Computed values

Formula & Space group & Case & Theory & Remark & Result \\
\hline
hafnia & - & Hf recoil, m-phase baddeleyite, axes a < b < c, monoclinic angle 99°, bound to 7 O, 192-atom cell, 0 K, struck atom sent about 3° off [010], 38° away from pointing at a bonded neighbour, with an impact parameter of 1.3 Å relative to the O atom 1.6 Å in front & r²SCAN molecular dynamics & this method missed its lab check in oxides; from the kinematics of one head-on collision with a free atom & minimum H ion energy to give the threshold recoil (for any lasting damage) 1840 eV; minimum He ion energy to give the threshold recoil (for any lasting damage) 478 eV; minimum B ion energy to give the threshold recoil (for any lasting damage) 190 eV; minimum F ion energy to give the threshold recoil (for any lasting damage) 118 eV; minimum Ar ion energy to give the threshold recoil (for any lasting damage) 68.6 eV; minimum As ion energy to give the threshold recoil (for any lasting damage) 49.2 eV \\
B-niobium(V) oxide & C2/c & $\mathrm{B_{Nb}}$ defect & HSE06 & this charge state isn't settled & distance from the B atom to its nearest neighbour, O (charge +4) 1.47 Å; displacement of the B atom from the lattice site (charge +4) 1.67 Å \\
single H₂O (molecular or dissociated into 2 OH) in a-InGaO (In:Ga = 1:5) & - & at a site beside a void where it rests at charge 0 as two hydroxyls, with O bonded to Ga at 1.92 Å, In at 2.15 Å, and O bonded to Ga at 1.95 Å, In at 2.18 Å & HSE06 (relaxed in HSE06) & a learned potential made the glass; not checked against measurements, and a related check on crystals missed; one site in one model; includes a lasting rearrangement of the glass & energy as two hydroxyls less that as the whole molecule -0.23 eV \\
magnesium oxide & - & $\mathrm{Hg_{Mg}}$ defect, spin magnetic moments of 0 and 1 μB in charge states 0 and -1, respectively & r²SCAN & such energies were too low in their lab check & vertical photoionization energy (electron release from charge -1) 2.11 eV; vertical emission energy if radiative (hole capture at charge -1) 3.58 eV \\
SiH3SiHSiH3 adsorbed on Si-terminated Mo3Si(110) precovered with 14.8 F per nm² & - & 1.35 nm² cell & RPBE//rev-vdW-DF2 & the same calculation in rev-vdW-DF2 missed its lab check on clean surfaces; the surface itself rearranges; the layer rearranges into a lower form than its reference; an adsorbate has partly split; may include a further rebuilding of the surface & change in adsorption energy from the clean surface (positive if weaker) 2.87 eV \\
aluminum nitride & - & nearest-neighbor $\mathrm{Ca_{Al}}$–$\mathrm{Mg_{Al}}$ pair, charge +1, spin 3/2, about Cs symmetry, nucleus: N with 3 Al at 1.90 to 1.95 Å and 1 Ca at 2.23 Å, 3.76 Å from the atom with the most spin, mean of 2 alike & r²SCAN on HSE06 geometries & a state with opposed spins is lower; the ground state is unsure; in a test radical the isotropic part was over 25% off the all-electron value & isotropic ¹⁴N hyperfine coupling a 13.6 MHz; axial ¹⁴N hyperfine coupling b (A∥ = a + 2b) 10.9 MHz \\
hydroxylated anatase TiO$_{2}$ (001) facet with 4.7 singly coordinated OH groups per nm² & - & C atom (in C6H15O3Ti; bonded to 2 H, O and C; one of 3 alike) of the adsorbed product of the step O-H* + Ti(OEt)4 → O-Ti(OEt)3* + EtOH, adsorbed at an areal density of 0.78/nm² & PBEsol ΔSCF on r²SCAN+rVV10 geometries & not checked against measurements; the real surface's full reconstruction is left out; the product may have lower forms & core-level C 1s binding-energy shift (relative to C bonded to 2 H, O and C in gaseous Ti(OEt)4) -0.02 eV \\
substitutional C at the O site in an amorphous ZrO$_{2}$ stack between TiN(001) electrodes with 5.2 extra O/nm² & - & 1.0 Å from the terminating plane of the electrode at interface 1, local bonding 1 Ti + 2 Zr, density per area 8.6×10¹³ cm⁻² & r²SCAN & one site in one model; the defect moves or rebonds away from this site; includes another atom's leaving its site; includes a wider rearrangement of the stack; another form of the defect shifts it differently; only its sign was checked against measurements & shift of the electron barrier (positive if the effective work function rises) -0.18 eV \\
pristine In$_{0.5}$Ga$_{0.5}$As(110) & - & surface In atom (bonded to 3 As, and to Cl of the adsorbate; 0.3 Å below the adsorbate-free surface's top heavy atom) beside reacted Cl2 (split into Cl (on In) and Cl (on As)), adsorbed at an areal density of 0.69/nm² & HSE06 ΔSCF on r²SCAN+rVV10 geometries & its lab check passed, but had no case like this; the alloy is an ordered stand-in; other products may be lower & core-level In 3d5/2 binding-energy shift (relative to the substrate's own line) 0.16 eV \\
Al2O3 on Ga-terminated GaSb(001) & - & O atom (bonded to 2 Al at 1.71 to 1.74 Å with an angle of 123°; 0.3 Å into the amorphous Al2O3 from the interface) in a stack & HSE06 & one small model of the interface & intrinsic-atomic-orbital (IAO) charge of O (ground state) -0.97 e \\
intergranular diffusion of Al along the Σ13 (510)[001] symmetric tilt grain boundary of bcc Mo & - & - & r²SCAN & this method missed its lab check & activation energy including any defect formation (along [001]) 2.67 eV; activation energy including any defect formation (along [1-50]) 4.40 eV \\
Al(N(CH3)2)(dmap) adsorbed on Al-terminated NiAl(100) & - & dmap: 1-dimethylamino-2-propoxide & rev-vdW-DF2 & this method missed its lab check & formation energy (against Al(s), CH4(g), H2O(g), NH3(g) and H2(g)) 2.10 eV \\
the aqueous cleavage of the Ge-Ge bond of Ge(GeH3)(OH)2-GeH3 (a cluster model of germanium) by water & - & no further explicit waters, etchant at 1 mol/L, direct path with no adduct & r²SCAN-D4/SMD//B3LYP-D4 & this method missed its lab check; the change with temperature is unreliable; ωB97M-V's barriers for Ge and SiGe are far above those from measured etch rates & log10 of the Eyring rate per bond in s⁻¹ (80 °C, in pure water) -11.2; log10 of the Eyring rate per bond in s⁻¹ (160 °C, in pure water) -7.5 \\
adsorbate-free AlN(11$\bar{2}$0) & - & neutral S atom on N's site, 1.07 nm² supercell & r²SCAN+rVV10 & the reference has a trapped carrier, so it depends on that one's depth; charges from the smooth valence density & Bader charge of the S atom (in the top atomic layer) -1.62 e; Bader charge of the S atom (in the second atomic layer) -1.70 e; Bader charge of the S atom (in the third atomic layer) -1.69 e; Bader charge of the S atom (in the fourth atomic layer) -1.69 e; Bader charge of the S atom (in the fifth atomic layer) -1.69 e \\
rutile germania & - & $\mathrm{Nb_{Ge}}$ defect, ground-state structure at each charge state q & HSE06 & the supercell may bias an open shell's anisotropy; not checked against measurements & slope of the formation energy with tensile biaxial strain in the (001) plane (charge 0) -86 meV/%; slope of the formation energy with tensile strain under uniaxial stress along [100] (charge 0) -24 meV/% \\
bare Au(111) surface & - & ordered monolayer of the carboxylic acid C12H24O3 (R-COOH → RCOO* + ½ H2, R = 11-hydroxyundecyl), 3.92 × 10¹⁴ molecules/cm², 2 per cell & optB88-vdW on rev-vdW-DF2 geometries & not checked against measurements; without the herringbone reconstruction & reaction energy per molecule (from the uncoated surface and the gas, negative if favourable) -1.18 eV \\
polar orthorhombic (Pca21) Hf$_{0.5}$Zr$_{0.5}$O$_{2}$ with Ti on 12.5% of the cation sites & - & biaxially strained (0%) (001) film, single Hf$_{14}$Zr$_{14}$Ti$_{4}$O$_{64}$ SQS, coherent polarization reversal, O-crossing path through Pbcm (cation planes traversed) & LDA & the same calculation in r2SCAN+rVV10 missed its lab check; real films switch at far lower fields & intrinsic coercive field from the path's steepest slope (forward) 14.7 MV/cm; intrinsic coercive field from the path's steepest slope (backward) 14.8 MV/cm \\
gallium antimonide & F$\bar{4}$3m & interstitial Cu at the core of the 90° Shockley partial dislocation with Ga core atoms, Burgers vector 1/6⟨112⟩, line along ⟨110⟩, glide plane (111), core structure: glide set, with the double-period reconstruction, one defect per 17.3 Å of line & HSE06 on r²SCAN geometries & the same calculation in r2SCAN missed its lab check in Si; includes the potential of a charged line, which depends on the cell; an electronic state is unsure & binding energy to the dislocation (positive if they attract, Fermi level 0.1 eV above the valence band) 0.73 eV; binding energy to the dislocation (positive if they attract, Fermi level 0.68 eV above the valence band) 0.73 eV \\
β-gallium(III) oxide & C2/m & nearest-neighbor $\mathrm{Be_{Ga}}$–$\mathrm{C_{O}}$ pair, charge +1, at a 4-fold site of Ga, 4-fold site of Ga and a 3-fold site of O, C1 symmetry, local vibrational mode: the highest of 3, mainly a stretch of O-C & RPBE at r²SCAN's lattice & its lab check passed, but had no case like this & harmonic wavenumber 1406 cm-1 \\
m-ZrO$_{2}$($\bar{1}$11) carrying 2.3 terminal OH/nm², 2.3 bridging OH/nm² and 2.3 H$_{2}$O/nm² & - & reaction O-H* + Zr(NMe2)4 → O-Zr(NMe2)3* + HNMe2 (first ligand exchange), 1.33 nm² surface cell & r²SCAN+rVV10 & other bonds change too & Bader charge of the reacting H atom at the transition state 0.58 e; Bader charge of the reacting Zr atom at the transition state 2.45 e; Bader charge of the reacting N atom at the transition state -1.24 e \\
non-crystalline In-Ga oxide of metal composition In:Ga = 2:1 & - & O atom (bonded to 3 In and 1 Ga; 3.86 Å from the defect) at an O vacancy (charge 0; the missing O was bonded to 2 In and 1 Ga; nearest metals In at 1.7 Å, Ga at 1.9 Å, In at 2.4 Å, In at 3.4 Å and In at 3.4 Å) & r²SCAN & such values missed their lab check; a learned potential made the glass; it may ionize in a larger cell & quadrupole coupling C_Q of ¹⁷O -2.06 MHz; field-gradient asymmetry η 0.19 \\
bare Nb(110) & - & ordered monolayer of the thiol C18H38S (R-SH → RS* + ½ H2, R = octadecyl), 5.21 molecules per nm², 2 per cell & BEEF-vdW on rev-vdW-DF2 geometries & not checked against measurements & reaction energy per molecule (from the uncoated surface and the gas, negative if favourable) -3.40 eV; work function of the uncoated surface 4.68 eV \\
non-crystalline In-Ga oxide of metal composition In:Ga = 1:1 & - & In atom (neighbours O at 2.07, 2.10, 2.12, 2.30 and 2.32 Å; nearest metal In at 3.18 Å; 1.93 Å from the defect) at an O vacancy (charge +2; the missing O was bonded to 2 In and 1 Ga; nearest metals In at 1.9 Å, In at 2.3 Å, Ga at 2.6 Å, Ga at 3.1 Å and In at 3.2 Å) & HSE06 on r²SCAN geometries & such values missed their lab check, which had only other elements; a learned potential made the glass & quadrupole coupling C_Q of ¹¹⁵In -309 MHz; field-gradient asymmetry η 0.74 \\
aqueous conversion of [Hg(C2H3O2)2(H2O)2] (distorted seesaw, singlet, ligand bound by 2 carboxyl O) to [Hg(C2H3O2)2] (linear, singlet, ligand bound by 2 carboxyl O) & - & balanced by liquid water; ligand, in any protonation state: acetate & PBE0-D3(BJ)/SMD//B3LYP-D4 with no outer waters & not checked against measurements & standard Gibbs energy change at 25 °C -14.0 kJ/mol \\
thermal ALD of Ni on Ni(111) from Ni(iPr-dad)2, then chd & - & doses: 10 Pa for 2 s then 100 Pa for 10 s, with 5 s purges, chd: 1,3-cyclohexadiene, iPr-dad: 1,4-diisopropyl-1,4-diazabutadiene & a mean-field microkinetic model on rev-vdW-DF2 (worse than guessing on published processes) & this model missed its lab check; the model has no sink for the precursor's carbon, so any that stays limits growth; self-limited growth, with solid C favoured & net Ni growth per cycle (300 °C) 0.18 atoms/nm² \\
gaseous HfCpH & - & name: (cyclopentadienyl)hydridohafnium & G0W0@ωB97X-D3(BJ)//ωB97X-D3(BJ) & not checked against measurements; a ground state's spin is unsure; spin-contaminated; a structure keeps a stray imaginary mode & binding energy of occupied level 1 (counted from the highest, with levels of like energy grouped) 6.3 eV; binding energy of occupied level 2 (counted from the highest, with levels of like energy grouped) 9.5 eV; binding energy of occupied level 3 (counted from the highest, with levels of like energy grouped) 9.8 eV; binding energy of occupied level 4 (counted from the highest, with levels of like energy grouped) 13.6 eV; binding energy of occupied level 5 (counted from the highest, with levels of like energy grouped) 13.9 eV; binding energy of occupied level 6 (counted from the highest, with levels of like energy grouped) 14.2 eV \\
Sc- and Cl-doped o-Hf$_{0.5}$Zr$_{0.5}$O$_{2}$ (Pca2₁), Sc on 6.25% of cation sites and Cl on 3.12% of anion sites & - & fully relaxed, one Hf$_{15}$Zr$_{15}$Sc$_{2}$O$_{62}$Cl$_{2}$ special quasirandom structure (SQS), single-domain, x_1 along the long axis and x_3 along P, with P referenced to fluorite & GGA-PBEsol & not checked against measurements & piezoelectric constant e33 -1.61 C/m²; piezoelectric constant e31 -1.67 C/m²; piezoelectric constant e32 -1.66 C/m²; piezoelectric constant e15 -0.29 C/m²; piezoelectric constant e24 0.65 C/m² \\
Te-doped InSb (F-43m, 2.3×10²⁰ cm⁻³, 1.56% of Sb sites substituted) & - & ordered neutral dopants, r2SCAN+rVV10 lattice parameters of the pristine host, spin-orbit coupling neglected & TASK on r²SCAN geometries & the same calculation in HSE06 missed its lab check; the sampled k-points may miss some valleys & Fermi level above the valence band edge 1.296 eV; rise of the absorption edge 0.956 eV; optical effective mass of the electrons 0.178 m_e; unscreened plasma energy 1.32 eV \\
InN (P63mc) with Se on 1.39% of the N sites (4.5×10²⁰ cm⁻³) & - & periodic array of neutral dopants, at the undoped r2SCAN lattice, no spin-orbit coupling & TASK on r²SCAN geometries & the same calculation in HSE06 missed its lab check & optical effective mass along c (undoped host with as many electrons in rigid bands) 0.288 m_e; optical effective mass perpendicular to c (undoped host with as many electrons in rigid bands) 0.318 m_e \\
perovskite cell of 8 SrZrO$_{3}$ units with co-substitution of 1 Zr by Mg and 2 Sr by La & - & most favorable arrangement found, cell and ions relaxed, space group P1, referred to pseudo-cubic axes a ≤ b ≤ c & LDA & not checked against measurements; includes local shifts around the defects & mean polar displacement of Zr along a 0.000 Å; mean polar displacement of Zr along b 0.010 Å; mean polar displacement of Zr along c 0.010 Å \\
nitrogen on the oxygen site near the interface of a-HfO$_{2}$ on a-InGaZn$_{4}$O$_{7}$ & - & site in the amorphous InGaZn$_{4}$O$_{7}$ film, 0.8 Å off interface 2, bonds to 1 hafnium, 1 indium and 2 zinc & HSE06 & one site in one model; a metastable level; the glass itself may hold the carrier; includes a wider rearrangement of the stack; this method missed its lab check; includes rebonding & vertical level above valence band of amorphous InGaZn4O7 (charge 0 to +1) 0.19 eV; relaxation energy after the vertical transition (charge 0 to +1) 2.20 eV; mass-weighted displacement ΔQ between the charge states (+1/0) 15.7 amu^½ Å \\
CHC* → C2* + H* on Si-terminated NbSi$_{2}$(10$\bar{1}$2) with 11.7 Si/nm² preadsorbed & - & surface cell area 1.53 nm² & harmonic transition-state theory on optB88-vdW//rev-vdW-DF2 & the same calculation in rev-vdW-DF2 missed its lab check on clean surfaces' barriers; the surface itself rearranges; the layer rearranges into a lower form than its reference; the layer has a lower arrangement that the search missed; the barrier may be too high, as the path starts above the reactants' lowest state; a lower path, on which other bonds change too, may exist & log10 of the backward rate constant in s⁻¹ (300 °C, per site at unit coverages) 0.0 \\